* BiNbO₄ (C2, monoclinic), on the lattice of BiVO4: r²SCAN onset of the high-absorption region (α ≥ 10/μm) 4.602 eV, reflectance at 589 nm 15.55 %, real part of the complex refractive index at 589 nm 2.302, 589 nm extinction coefficient 0.000, real part of the complex refractive index at 193 nm 2.220, 193 nm extinction coefficient 1.359
* Pb3Ge2Si (Imm2): PET-MAD-S 1.6 (machine-learned potential) formation energy 0.22 eV/atom
* La3CuSnSe7 (P63), +1.2% biaxial strain in the (0001) plane: PBEsol frequency of the lowest Γ-point optical mode (negative values denote imaginary frequencies) 43.15 cm^-1, mean electronic dielectric constant ε∞ 9.711, direction-averaged n(0) 3.116
* CsRbTl₂Hg₂S₄ (P2, monoclinic): N12 volume 39.3 Å3/atom
* CaLaPd (I4mm, tetragonal): MACE-MPA-0 (machine-learned potential) c44 11.86 GPa, Poisson's ratio (Voigt–Reuss–Hill average) 0.301, polycrystalline P-wave velocity 3.085 km/s, isotropic aggregate VS 1.646 km/s, elastic Debye temperature θD 176.2 K
* BaAg₂Br₈ (I422, tetragonal), -1% uniaxial strain along [110]: r²SCAN (remark: doubtful: it relaxed to a cell whose proportions differ from the given one's by over 8%) volume 33.7 Å3/atom
* Sr2ZnO3 (Pnma), +2% biaxial strain in the (100) plane, other dimensions held: PBEsol static dielectric constant ε0 16.1
* CdZn₄S₅ (R3m, rhombohedral): PBEsol harmonic mean of the directional hole effective masses 0.511 m₀, modulus of rigidity (Hill average) 29.38 GPa, Hill-averaged Young's modulus 77.79 GPa, c11 113.6 GPa, c12 55.83 GPa
* HfNb₃Sn₂ (Amm2, orthorhombic): PBEsol frequency of the lowest Γ-point optical mode (negative values denote imaginary frequencies) 83.04 cm^-1
* MgAsO3 (R-3): HSE06 calculated VBM–CBM gap 3.19 eV
* Cs2Sn2Br5I (Amm2): r²SCAN CBM effective mass 0.17 m₀
* In₃AlP₃As (Amm2, orthorhombic), +2.4% biaxial strain in the (010) plane: HSE06 calculated lowest direct bandgap 1.166 eV